First-principles data

| Formula | Symmetry | Theory | Remark | Energy of formation [eV per atom] |
|---|---|---|---|---|
| orthorhombic Rb2Hg4ScAlTe8 | P222 | vdW-DF2 | - | -0.52 |
| tetragonal ZrPt2Si2 | P4/nmm | optPBE-vdW | doubtful: it includes the strain energy of another functional's geometry | -0.81 |
| tetragonal Sn3Pb5S2Se4Te2 | I4/mmm | HSE06 hybrid DFT | doubtful: it includes the strain energy of another functional's geometry | -0.44 |
| BaGeAs | P-6m2 | HSE06 hybrid DFT | doubtful: it includes the strain energy of another functional's geometry | -0.67 |
| cubic TiVRhGa | F-43m | r²SCAN+D3(BJ)-ATM | - | -0.71 |
| InSbO3 | R3m | MACE-MPA-0 (machine-learned potential) | - | -1.54 |
| Ca3NiIn3Ge2 | P-62m | DFT (PBEsol) | - | -0.53 |
| RuCoCu2Al6 | P3m1 | r2SCAN meta-GGA | - | -0.42 |
| triclinic V3Mo3Al | P-1 | MACE-MPA-0 (machine-learned potential) | - | -0.13 |
| monoclinic NiV2S4 | C2/m | HSE06 hybrid DFT | doubtful: it includes the strain energy of another functional's geometry | -0.90 |
| tetragonal WPt3CuAg | I4/mmm | revTPSS | - | -0.13 |
| Hg2Zn5S6Se | Cm | DFT (PBEsol) | - | -0.62 |